Calculated properties

- Cu2HgSiS4 (Pc): PET-OMat-S (machine-learned potential) bulk modulus 69 GPa